DFT results

crystal, case, functional, remark, ΔE(molecule → 2 OH) [eV]
one added water molecule (whole or as two hydroxyls) in amorphous In-Zn oxide (In:Zn = 1:3), "at a site beside a void where it rests at charge 0 as two hydroxyls, with O bonded to Zn at 2.00 Å, In at 2.14 Å, Zn at 2.15 Å, and O bonded to Zn at 1.94 Å, Zn at 2.02 Å, Zn at 2.10 Å", DFT-r2SCAN, "a learned potential made the glass; not checked against measurements, and a related check on crystals missed; one site in one model; includes a lasting rearrangement of the glass", -0.41